r²SCAN run on NaCeP2S6 in P-1 finished: energy above hull (E_hull) = 0.0 meV per atom, atomization energy per atom = 4.06 eV per atom, D_calc = 2.89 g cm⁻³
r²SCAN run on Mn3Rh4Sn in I4/mmm finished: rhodium electric field gradient (Vzz) = 0.59 ×10²¹ V/m², asymmetry parameter of the electric field gradient at Rh = 0.78, tin electric field gradient (Vzz) = 1.14 ×10²¹ V/m², asymmetry parameter of the electric field gradient at Sn = 0.00
r²SCAN run on Ga4Ir2MgRu in #166 finished: magnesium electric field gradient (Vzz) = 0.25 ×10²¹ V/m², asymmetry parameter of the electric field gradient at Mg = 0.00, magnitude of e²qQ/h at the Mg site = 1.19 MHz, Mg NQR frequency ν_NQR (highest line) = 0.357 MHz, ruthenium electric field gradient (Vzz) = -1.17 ×10²¹ V/m², asymmetry parameter of the electric field gradient at Ru = 0.00
r²SCAN run on Hf3Ti3NiSb2 in P-62m finished: hafnium electric field gradient (Vzz) = 13.8 ×10²¹ V/m², asymmetry parameter of the electric field gradient at Hf = 0.90, magnitude of e²qQ/h at the Hf site = 1126 MHz, Hf NQR frequency ν_NQR (highest line) = 220 MHz, titanium electric field gradient (Vzz) = -1.15 ×10²¹ V/m², asymmetry parameter of the electric field gradient at Ti = 0.76